[HSE06 hybrid DFT] zincblende GaAs in F4̄3m, oxygen atom occupying an arsenic lattice site (O(As)), charge 0, spin 1/2, about C3v symmetry, nucleus: As with 4 Ga at 2.45 to 2.46 Å, 6.21 Å from the atom with the most spin, mean of 3 alike (remark: this charge is never the stable one; the isotropic part lacks core polarization; in a test radical the isotropic part was over 25% off the all-electron value): ⁷⁵As hyperfine principal component A1 (ordered by increasing magnitude) = 46.7 MHz, ⁷⁵As A-tensor principal value (second largest in magnitude) = 47.8 MHz, ⁷⁵As hyperfine principal component Azz (largest in magnitude) = 63.6 MHz